PET-OMat-S (machine-learned potential) gives CsAu3S2 (space group P-3m1) a formation energy of -0.54 eV per atom.